{"formula": "Si hopping along O-Si⁴⁺-O at a Si(110)/SiO2 interface, model E (around 6: Si-O-Si 128° and 124°)", "xc": "r²SCAN (VASP, on a learned potential's structure, mesh: 2)", "energy difference for the hop (final minus initial) [eV]": -1.99}